DFT results

Nb2Fe3Co (space group P63/mmc), Al substituting for Fe, 1 in 18 / BEEF-vdW (remark: doubtful: it includes the strain energy of another functional's geometry) / ΔE_sub: -0.7 eV
Ca₂Sn₃O₈ (space group C2/m), point defect Ta_Sn (site 1 of 2), 1 in every 6 substituted / PBEsol / ΔE_sub: -2.5 eV
AgAl7 (space group Fm-3m), Pd substituting for Ag, 1 in 4 / r2SCAN+SOC / ΔE_sub: -1.8 eV
Y4Ge2N (space group I4/mmm), As substituting for Ge, 1 in 10 / r2SCAN+SOC (remark: doubtful: it includes the strain energy of another functional's geometry) / ΔE_sub: -0.8 eV
Ca10Bi4O3 (space group I4/mmm), Cl substituting for O (6-fold site), 1 in 6 / LDA (remark: doubtful) / ΔE_sub: 3.9 eV
As2Se3 (space group C2/m), V substituting for As (3-fold site), 1 in 12 / SOGGA (remark: doubtful: it includes the strain energy of another functional's geometry) / ΔE_sub: -0.4 eV
pyrite-type SnO₂, point defect W_Sn, 1 in every 8 substituted / HSE06 / ΔE_sub: 0.5 eV
MgZn₃Se₃Te (space group R3m), point defect In_Zn (site 3 of 3), 1 in every 12 substituted / HSE06 (remark: doubtful: it includes the strain energy of another functional's geometry) / ΔE_sub: 1.8 eV
BaLaO (space group P4/nmm), point defect Se_O, 1 in every 8 substituted / HSE06 (remark: doubtful: a reported test of magnetic order or of stability may not show what is said of it) / ΔE_sub: 1.9 eV
cubic In₂O₃, point defect Y_In (site 2 of 2), 1 in every 16 substituted / HSE06 (remark: doubtful: it includes the strain energy of another functional's geometry) / ΔE_sub: -5.0 eV
Hf₂Si (space group I4/mcm), point defect Cu_Hf, 1 in every 16 substituted / HSE06 / ΔE_sub: 2.9 eV
orthorhombic AgCNS, point defect Sn_Ag, 1 in every 8 substituted / PBEsol / ΔE_sub: 1.1 eV